## HfRuPtZn [F-43m]
r2SCAN results
reflectance at 450 nm: 42 %
reflectance at 550 nm: 44 %
reflectance at 633 nm: 51 %
reflectance at 650 nm: 54 %

## Au4Cu2Pd3 [C2/m, monoclinic]
r2SCAN results
reflectance at 450 nm: 51 %
reflectance at 550 nm: 58 %
reflectance at 633 nm: 62 %
reflectance at 650 nm: 63 %

## SnAl3Mg2 [R-3m, rhombohedral]
r2SCAN results
reflectance at 450 nm: 82 %
reflectance at 550 nm: 79 %
reflectance at 633 nm: 78 %
reflectance at 650 nm: 78 %

## Sn2Al3CoSc3 [P-62m, hexagonal]
r2SCAN results
reflectance at 450 nm: 49 %
reflectance at 550 nm: 49 %
reflectance at 633 nm: 48 %
reflectance at 650 nm: 48 %

## Ti3VAl2C2 [P3m1]
r2SCAN results
reflectance at 450 nm: 46 %
reflectance at 550 nm: 44 %
reflectance at 633 nm: 45 %
reflectance at 650 nm: 45 %

## Ga3Pt4La2Ge [P-4m2, tetragonal]
r2SCAN results
reflectance at 450 nm: 47 %
reflectance at 550 nm: 48 %
reflectance at 633 nm: 58 %
reflectance at 650 nm: 60 %

## Zn8Mg3Ca3 [Immm, orthorhombic]
r2SCAN results
reflectance at 450 nm: 67 %
reflectance at 550 nm: 73 %
reflectance at 633 nm: 77 %
reflectance at 650 nm: 77 %

## ZnAg3Mg4Sr2 [P-4m2, tetragonal]
r2SCAN results
reflectance at 450 nm: 79 %
reflectance at 550 nm: 83 %
reflectance at 633 nm: 84 %
reflectance at 650 nm: 84 %

## Zn4Zr3Mg [I4/mmm, tetragonal]
r2SCAN results
reflectance at 450 nm: 52 %
reflectance at 550 nm: 54 %
reflectance at 633 nm: 54 %
reflectance at 650 nm: 54 %

## Ga2Au8Cu [C2/m, monoclinic]
r2SCAN results
reflectance at 450 nm: 53 %
reflectance at 550 nm: 63 %
reflectance at 633 nm: 69 %
reflectance at 650 nm: 69 %

## Zr2ScC2 [Immm, orthorhombic]
r2SCAN results
reflectance at 450 nm: 36 %
reflectance at 550 nm: 38 %
reflectance at 633 nm: 39 %
reflectance at 650 nm: 39 %

## Ni9Mn2Cr [P4/mmm, tetragonal]
r2SCAN results
reflectance at 450 nm: 61 %
reflectance at 550 nm: 64 %
reflectance at 633 nm: 56 %
reflectance at 650 nm: 54 %